Computed values

[r2SCAN] ZrPd2Zn (P63/mmc): calculated density = 9.04 g/cc, energy relative to the most stable decomposition products = 23 meV per atom, cohesive energy of the solid = 4.51 eV per atom, electronic density of states at the Fermi level N(EF) = 0.49 per eV per atom